Simulation summary

When a Ga atom (with a share of the trapped electrons; neighbours O at 1.84, 1.86 and 1.87 Å; nearest metal In at 2.58 Å; 1.82 Å from the defect) at an O vacancy holding one H (charge -1; as H on metal; the missing O was bonded to 1 In and 2 Ga; nearest metals Ga at 1.8 Å, In at 2.1 Å, Ga at 2.1 Å, Ga at 3.4 Å and Ga at 3.6 Å) in amorphous oxide of In and Ga in the atomic ratio 1:5 is calculated with r2SCAN (remark: a learned potential made the glass; metals trap two of the electrons, and in HSE06 such forms are almost never as stable as charge +1), the change in s-orbital occupation in the atomic sphere relative to the same atom in the defect-free structure is 0.05.